Calculated properties

## Bi2Pt (P31m), Ge_Bi (site 2 of 3), 1/18 substitution
r²SCAN results
density of states N(E) averaged over approximately EF ± 0.4 eV: 0.392 states/eV per atom

## MoCrN2 (P-3m1)
GGA-PBE results
remark: doubtful
density of states N(E) averaged over approximately EF ± 0.4 eV: 0.685 states/eV per atom

## Nb3BaO6 (Cm)
DFT-LDA results
density of states N(E) averaged over approximately EF ± 0.4 eV: 0.410 states/eV per atom

## NiMgO2 (P4/mmm)
DFT-LDA results
density of states N(E) averaged over approximately EF ± 0.4 eV: 0.427 states/eV per atom

## Ti6Ni7Ga16 (Fm-3m), neutral Ni interstitial, 29-atom cell
GGA-PBEsol results
density of states N(E) averaged over approximately EF ± 0.4 eV: 0.458 states/eV per atom

## MoSiAs (P4/nmm), Al_Si, 1/8 substitution
MS2 results
density of states N(E) averaged over approximately EF ± 0.4 eV: 0.504 states/eV per atom

## FeHfGe (P31m), neutral V_Ge (next to 6 Fe and 3 Hf), periodic cell with 27 atoms
GGA-PBEsol results
density of states N(E) averaged over approximately EF ± 0.4 eV: 0.714 states/eV per atom
near-EF spin polarization: -15.54 %
total magnetic moment per cell: 3.268 μB
largest on-site spin moment: 1.168 μB

## WTaSe4 (P-6m2), Sb_Se (next to 3 W), 1/16 substitution
PBE+D3(BJ) results
remark: doubtful
density of states N(E) averaged over approximately EF ± 0.4 eV: 0.508 states/eV per atom

## Al5Mo (P-1), Zn_Al (next to 9 Al and 3 Mo), 1/30 substitution
r²SCAN results
density of states N(E) averaged over approximately EF ± 0.4 eV: 0.200 states/eV per atom

## ordered Hf0.5Zr0.5GeS4 (P422), N_S, dopant: N, 6.25%
optB88-vdW results
remark: doubtful
density of states N(E) averaged over approximately EF ± 0.4 eV: 0.165 states/eV per atom

## ordered SnSi1.5Ge0.5C2 (P3m1), P_C (next to 3 Si and 1 Sn), 1/16 substitution
PBE+D3 results
density of states N(E) averaged over approximately EF ± 0.4 eV: 0.111 states/eV per atom

## ordered SnAs0.25P0.75 (Pm-3m)
GGA-PBEsol results
remark: doubtful
density of states N(E) averaged over approximately EF ± 0.4 eV: 0.335 states/eV per atom

## rock-salt HfN (Fm-3m), neutral N_i, periodic cell with 32 atoms
GGA-PBE results
density of states N(E) averaged over approximately EF ± 0.4 eV: 0.272 states/eV per atom

## HfTeHF (Pmmm)
BLYP results
density of states N(E) averaged over approximately EF ± 0.4 eV: 0.194 states/eV per atom

## cubic PdSe2
optB86b-vdW results
density of states N(E) averaged over approximately EF ± 0.4 eV: 0.565 states/eV per atom

## ε-TaN (P-62m)
GGA-PBE results
density of states N(E) averaged over approximately EF ± 0.4 eV: 0.102 states/eV per atom

## Al12ScMg16 (I-43m), Sn_Mg (16-fold site), 1/16 substitution
SCAN results
density of states N(E) averaged over approximately EF ± 0.4 eV: 0.386 states/eV per atom

## AuPt7 (Fm-3m)
GGA-PBE results
density of states N(E) averaged over approximately EF ± 0.4 eV: 1.286 states/eV per atom

## WMoP2As2 (Cm)
rSCAN results
density of states N(E) averaged over approximately EF ± 0.4 eV: 0.206 states/eV per atom

## TiNbCo4 (F-43m), Ta substituting for Nb, 1 in 4
GGA-PBE results
density of states N(E) averaged over approximately EF ± 0.4 eV: 1.511 states/eV per atom
near-EF spin polarization: -12.52 %
largest on-site spin moment: 0.449 μB

## PdCdLi2 (Fm-3m), Sb_Pd, 1/8 substitution
GGA-PBEsol results
density of states N(E) averaged over approximately EF ± 0.4 eV: 0.281 states/eV per atom

## NbW2CN2 (P-6m2), Ta substituting for W, under -2.4% of biaxial strain in the (0001) plane (on the ordered crystal's own axes), 1 in 8
GGA-PBE results
density of states N(E) averaged over approximately EF ± 0.4 eV: 0.219 states/eV per atom

## Mg7Li (P-6m2), Zr_Li, dopant: Zr, 25%
GGA-PBE results
density of states N(E) averaged over approximately EF ± 0.4 eV: 0.456 states/eV per atom

## InYN2 (P4/mmm), neutral Y_i, periodic cell with 32 atoms
rev-vdW-DF2 results
density of states N(E) averaged over approximately EF ± 0.4 eV: 0.136 states/eV per atom